Simulation summary

Formula; Case; Theory; Remark; Result
bare wurtzite ZnO(10-10); reaction H2 → H* + H* (dissociative adsorption), A_cell = 1.34 nm²; RPBE//r2SCAN+rVV10; "r2SCAN+rVV10 missed its lab check on barriers; a product with both H on O may be much lower"; reverse barrier height 0.44 eV
a Ge dangling bond (backed by three Ge) near the interface of HfO2 on Ge(001); 0.6 Å into the Ge from interface 1, the upper (001) face of Ge against HfO2, total charge 0, reaction: Ge• + HCl → Ge-Cl + H; HISS; "one path at one site in one model; the released atom ends up bonded, not free; an end point may not be fully relaxed; more than one step, with one saddle converged; not checked against measurements"; activation energy of the reverse reaction 0.51 eV
silicon dangling bond backed by two Si and one O near the interface of SiO₂ on Si₀.₇₅Ge₀.₂₅(001) biaxially strained to Si; 0.7 Å into the Si0.75Ge0.25 from interface 2, total charge +1, reaction: Si-F → bare Si + F in a nearby bond; HSE06; "one path at one site in one model; more than one step, with one saddle converged; not checked against measurements"; activation energy of the reverse reaction 1.28 eV
low-quartz SiO₂ (0001) surface capped with F at 9.7 atoms per nm²; "etch step (*O)SiF3 + ClF3(g) → *OClF2 + SiF4(g) (ClF3 breaking the last Si-O back bond; once the site has reacted with 1 HF), A_cell = 1.44 nm²"; HSE06-D3(BJ)//r2SCAN+rVV10 with a ωB97M-V cluster correction; "r2SCAN+rVV10 missed its lab check on barriers; a higher saddle may lie on the way; a lower path may exist; the saddle covers only a later part of the step; the saddle covers only part of the step"; reverse barrier height measured from the adsorbed product state 1.76 eV
LaF₃(0001) slab; ligand transfer F* + B(OCH3)3 → OCH3* + BF(OCH3)2, which hands OCH3 to a top La atom (originally bonded to 9 F), 1.33 nm² slab cell; r2SCAN+rVV10; "this method missed its lab check on barriers; a higher saddle may lie on the way; a lower path may exist; the saddle covers only a later part of the step; the saddle covers only part of the step"; Ea,rev (from the adsorbed products) 0.73 eV
a Ge dangling bond (backed by two Ge and one O) near the interface of Al2O3 on Ge(001); 0.3 Å into the Ge from interface 2, the lower (001) face of Ge against Al2O3, total charge 0, reaction: Ge-H → bare Ge + H on a nearby anion; RPBE; "one path at one site in one model; the products have a lower arrangement; not checked against measurements"; "activation energy of the reverse reaction 0.45 eV; reaction energy (negative = exothermic) -0.04 eV"
Si(100) 2×1 with both atoms of every dimer bearing one Cl; "etch step (*Si)2(*SiCl)SiCl + Cl(g) → (*Si)(*SiCl)SiCl2 + *Si• (Cl• breaking the Si-Si back bond; biaxially strained by -2%), 1.14 nm² slab cell"; RPBE//r2SCAN+rVV10; "r2SCAN+rVV10 missed its lab check on barriers; a barrierless path may exist; a lower path may exist; its electronic state is in doubt; semilocal DFT tends to lower or remove radicals' barriers; the saddle may be that of another motion"; activation energy of the reverse reaction, measured from an intermediate 1.10 eV
bare ZrO₂(1̄11) (monoclinic); reaction Zr(NMe2)4 → Zr(NMe2)3* + NMe2* (dissociative adsorption), A_cell = 1.33 nm²; r2SCAN+rVV10; "this method missed its lab check on barriers; a higher saddle may lie on the way; a lower path may exist; other bonds change too; the saddle covers only a later part of the step; the saddle covers only part of the step"; reverse barrier height 0.31 eV
a-Si₃N₄ with 4.3 NH₂/nm² and 4.3 NH/nm²; etch step (*N)3Si(NH2) + HF(g) + HF(g) → (*N)3SiF + HF(g) + NH3(g) (HF replacing NH2, with a second HF as the proton's relay), reaction site: Si, initial bonds to N: 1.72, 1.75, 1.77 and 1.77 Å, bond broken: 1.72 Å, cell area: 1.16 nm²; HSE06-D3(BJ)//r2SCAN+rVV10; "r2SCAN+rVV10 missed its lab check on barriers; a higher saddle may lie on the way; its edge-sharing tetrahedra may be unusually reactive; one patch of a glass that a learned potential made; one site of one small amorphous model; the saddle covers only a later part of the step; the saddle covers only part of the step; the surface is metastable, as it has a lower form"; reverse barrier height measured from the adsorbed product state 1.29 eV
a-La₂O₃/a-SiO₂ interface with a nearby oxygen vacancy; 1.8 Å into the amorphous La2O3 from interface 1, total charge 0, reaction: the O vacancy + H2 → 2 H on its cations; r2SCAN; "one path at one site in one model; the top is that of the reactants' approach, before the bond breaks; the products have a lower arrangement; a lower spin state wasn't relaxed; not checked against measurements"; activation energy of the reverse reaction 2.47 eV
clean GaAs(001)-c(4×4)β surface; reaction AsH2C(CH3)3(g) → AsHC(CH3)3* + H* (dissociative adsorption) at the two atoms of one dimer (bare As and bare As), middle dimer of the dimer group, 1.28 nm² slab cell; HSE06-D3(BJ)//r2SCAN+rVV10; "r2SCAN+rVV10 missed its lab check on barriers; other bonds change too"; reverse reaction barrier 0.88 eV
hydroxylated rutile SnO₂(110) (4.7 terminal OH nm⁻², 4.7 bridging OH nm⁻²); "reaction O-Sn(iPr)(NMe2)2* + H2O → O-Sn(iPr)(NMe2)(OH)* + HNMe2 (co-reactant's ligand exchange; following O-H* + Sn(iPr)(NMe2)3 → O-Sn(iPr)(NMe2)2* + HNMe2; the grafted Sn is bonded to one O of the surface), in-plane supercell area 1.29 nm²"; RPBE//r2SCAN+rVV10; "r2SCAN+rVV10 missed its lab check on barriers; a lower path may exist; other bonds change too; sensitive to the slab's thickness"; "activation energy of the reverse reaction starting from the adsorbed products 0.63 eV; overall activation energy, largest rise from any state to a later one, with desorption included 0.59 eV"
In dangling-bond defect (2 As + 2 O backbonds) at the Al₂O₃/InAs(001) interface with In termination; 1.0 Å into the InAs from interface 1, the upper cation-terminated (001) face of InAs against Al2O3, total charge +1, reaction: In-H + H on an anion → bare In + H2; HISS; "one path at one site in one model; may include a change elsewhere in the stack; not checked against measurements"; activation energy of the reverse reaction 0.84 eV
threefold-coordinated Ge with two Si and one Ge neighbours and an unpaired dangling bond, near SiO₂ on relaxed Si₀.₅Ge₀.₅(001); 0.9 Å into the Si0.5Ge0.5 from interface 1, total charge 0, reaction: Ge-H → bare Ge + H in a nearby bond; r2SCAN; "one path at one site in one model; the products have a lower arrangement; the same calculation in HSE06 missed its lab check"; "activation energy of the reverse reaction 0.30 eV; reaction energy (negative = exothermic) 1.81 eV"